Calculated properties

low-density amorphous InGaZnO₄ (5.24 g/cm³), O atom (bonded to 1 In, 1 Ga and 2 Zn at 1.94 to 2.17 Å), no defects, quench #2; r²SCAN with semicore states (remark: such values missed their lab check; a learned potential made the glass); quadrupole coupling C_Q of ¹⁷O 1.67 MHz
gallium zinc oxide (amorphous, 1 Ga per 1 Zn), O atom (bonded to 1 Ga and 3 Zn; 3.49 Å from the defect) at an O vacancy holding one H (charge -1; as H on metal; the missing O was bonded to 2 Ga and 2 Zn; nearest metals Zn at 1.9 Å, Ga at 2.1 Å, Ga at 2.1 Å, Zn at 2.2 Å and Zn at 3.2 Å); HSE06 on r²SCAN geometries (remark: such values missed their lab check; a learned potential made the glass; metals trap two of the electrons, and in HSE06 such forms are almost never as stable as charge +1); quadrupole coupling C_Q of ¹⁷O -2.20 MHz
amorphous phase of In-Ga-Zn-O with 1:3:2 cation stoichiometry, O atom (bonded to 3 In and 1 Zn at 2.02 to 2.23 Å), no defects, quench #2; LAK on r²SCAN geometries (remark: such values missed their lab check; a learned potential made the glass); quadrupole coupling C_Q of ¹⁷O -2.01 MHz
amorphous phase of In-Ga-Zn-O with 2:1:2 cation stoichiometry, O atom (bonded to 2 In and 2 Zn at 1.91 to 2.24 Å), no defects, quench #2; LAK on r²SCAN geometries (remark: such values missed their lab check; a learned potential made the glass); quadrupole coupling C_Q of ¹⁷O -2.45 MHz
amorphous phase of In-Ga-Zn-O with 2:1:1 cation stoichiometry, O atom (bonded to 3 In; 3.56 Å from the defect) at an O vacancy holding one H (charge -1; as H on metal; the missing O was bonded to 2 In and 2 Zn; nearest metals Zn at 1.5 Å, In at 2.1 Å, In at 2.2 Å, Zn at 2.4 Å and In at 3.4 Å); LAK on r²SCAN geometries (remark: such values missed their lab check; a learned potential made the glass; it may ionize in a larger cell; metals trap two of the electrons, and in HSE06 such forms are almost never as stable as charge +1); quadrupole coupling C_Q of ¹⁷O 3.18 MHz
amorphous phase of In-Ga-Zn-O with 1:1:2 cation stoichiometry, O atom (bonded to 1 In and 3 Zn; 3.62 Å from the defect) at an O vacancy (charge +2; the missing O was bonded to 2 In and 1 Ga; nearest metals In at 2.2 Å, Ga at 2.5 Å, In at 2.5 Å, Zn at 3.4 Å and In at 3.9 Å); LAK on r²SCAN geometries (remark: such values missed their lab check; a learned potential made the glass; includes a lasting rearrangement of the glass); quadrupole coupling C_Q of ¹⁷O 0.87 MHz
amorphous Ga-Zn oxide (Ga:Zn = 1:2), O atom (bonded to 2 Ga and 1 Zn; 3.84 Å from the defect) at interstitial H (charge -1; as H on metal; nearest metals Zn at 1.6 Å, Zn at 1.8 Å, Zn at 2.8 Å, Zn at 3.2 Å and Ga at 3.3 Å); r²SCAN (remark: such values missed their lab check; a learned potential made the glass; usually not the lowest form at this charge; includes a lasting rearrangement of the glass); quadrupole coupling C_Q of ¹⁷O 6.17 MHz; field-gradient asymmetry η 0.34
amorphous In-Ga-Zn oxide (In:Ga:Zn = 2:2:1), O atom (bonded to 1 In, 1 Ga and 2 Zn; 3.92 Å from the defect) at interstitial H (charge +1; as a hydroxyl; nearest metals Ga at 2.3 Å, Zn at 2.6 Å, Ga at 2.9 Å, In at 3.1 Å and Ga at 3.2 Å); LAK on r²SCAN geometries (remark: such values missed their lab check; a learned potential made the glass; includes a lasting rearrangement of the glass); quadrupole coupling C_Q of ¹⁷O 1.98 MHz